We ran DFT (r2SCAN) on BaBe13 (P-3) and found that its bulk modulus is 76 GPa.

When α-AgSO4 (C2/c) is calculated with r²SCAN+rVV10, the bulk modulus is 45 GPa.